First-principles data

| Compound | Symmetry | Case | Method | Remark | Result |
|---|---|---|---|---|---|
| SrAl2As2 | P63/mmc | (11-20) surface, 4.0 Å film | r2SCAN | - | ionization potential 3.58 eV |
| Ag2SiTe3 | Cc | - | PBEsol | - | bulk modulus 47 GPa |
| Co₂NiCu₂ | I4mm, No. 107 | - | HISS | doubtful: the cells may be in different spin or electronic states, so their differences needn't come from the stated change | D(E) averaged from about 0.2 eV below to about 0.2 eV above E_F 0.259 states/eV per atom; spin polarization near the Fermi level -24.98 %; largest atomic spin magnetic moment 2.201 μB |
| YSi2 | P6/mmm | Ag substituting for Y, 1 in 8 | r2SCAN | - | D(E) averaged from about 0.4 eV below to about 0.4 eV above E_F 0.458 states/eV per atom |
| Sc₂Zn₂Sn | P4/mbm, No. 127 | neutral Sn-site vacancy (V_Sn), supercell of 30 atoms | r2SCAN | - | D(E) averaged from about 0.4 eV below to about 0.4 eV above E_F 0.535 states/eV per atom |
| Hf₂V₃Pt | R3̄m, No. 166 | neutral Pt on the Hf site (Pt_Hf), pure-element reservoirs, 24-atom supercell | r2SCAN | - | E_f 0.51 eV |
| Rb₂Li₂ThO₄ | C2/m, No. 12 | S incorporated on the O sublattice (S_O) (4-fold site), 1 out of 16 | HSE06 | doubtful: it includes the strain energy of another functional's geometry | substitutional energy 1.76 eV |
| ordered Hf₀.₅Zr₀.₅N | P6̄m2, No. 187 | neutral Hf-site vacancy (V_Hf), pure-element reservoirs, 48-atom supercell | r2SCAN | - | E_f 3.88 eV |
| Cu₄ZrS₄ | I4̄2m, No. 121 | (001) facet, 16.0 Å slab | HSE06 | - | E_vac − E_CBM 4.27 eV |
| HPbOI | C2/m, No. 12 | isolated sheet, 1-layer | rVV10 | - | cleavage energy E_cl 0.52 J/m^2 |
| Y2GaTe | C2/c | - | SOGGA | - | D(E) averaged from about 0.4 eV below to about 0.4 eV above E_F 0.607 states/eV per atom |
| AuCu₆Sn₅ | Pm, No. 6 | In incorporated on the Sn sublattice (In_Sn) (site 4 of 5), 1 out of 10 | HSE06 | doubtful: it includes the strain energy of another functional's geometry | substitutional energy 0.00 eV |
| Ba₃Au₂Zn₂P₄ | P3̄m1, No. 164 | neutral Au-site vacancy (V_Au), supercell of 33 atoms | r2SCAN | - | D(E) averaged from about 0.4 eV below to about 0.4 eV above E_F 0.095 states/eV per atom |
| Hf₃Ir₅ | Pbam, No. 55 | - | BEEF-vdW | doubtful: it includes the strain energy of another functional's geometry | formation enthalpy -0.89 eV per atom |
| YAu2In | P63/mmc | (10-10) surface, 12.2 Å film | r2SCAN+SOC | doubtful | D(E) averaged from about 0.2 eV below to about 0.2 eV above E_F 0.505 states/eV per atom |
| VNbO₄ | Cmm2, No. 35 | (100) facet, 6.6 Å slab | PBEsol+DMFT | - | maximum long-time d-shell magnetic moment in the paramagnetic phase 1.581 μB; maximum short-time (τ = 0) d-shell moment 2.083 μB; ratio of the quasiparticle effective mass to the band mass 3.598 |
| Hf₅ZrSn₂Ge | Amm2, No. 38 | - | r2SCAN | - | unit cell dimension a 3.803 Å; unit cell dimension b 13.17 Å; lattice parameter c 7.623 Å; ρ 11.25 g/cc; mean NN distance 2.838 Å; mean bond length at the Zr site for 12-fold coordination 3.120 Å |
| ordered HgS₀.₂₅Se₀.₂₅Te₀.₅ | I4̄2m, No. 121 | neutral Hg on the S site (Hg_S), pure-element reservoirs, 32-atom supercell | HSE06 | doubtful: it includes the strain energy of another functional's geometry | E_f 1.84 eV |
| CaCdI4 | C2/m | - | r2SCAN+D3(BJ) | - | calculated minimum direct energy gap 2.829 eV |
| Ag₂MnSnBr₆ | R3̄, No. 148 | - | PBEsol | - | magnetization M 0.50 μ_B/atom |
| Cu2Al3 | P-3m1 | Bi substituting for Al (11-fold site), 1 in 18 | LDA | - | D(E) averaged from about 0.4 eV below to about 0.4 eV above E_F 0.291 states/eV per atom |
| CaLa2Zn | P4/mmm | neutral La interstitial, 32-atom cell | HSE06 | - | D(E) averaged from about 0.4 eV below to about 0.4 eV above E_F 0.856 states/eV per atom |
| Hf₂Cr₃Al | R3̄m, No. 166 | neutral Al on the Hf site (Al_Hf), pure-element reservoirs, 24-atom supercell | AM05 | doubtful: it includes the strain energy of another functional's geometry | E_f 0.60 eV |
| LuB₂C | Pbam, No. 55 | S incorporated on the C sublattice (S_C), 1 out of 8 | PBEsol | - | substitutional energy 1.65 eV |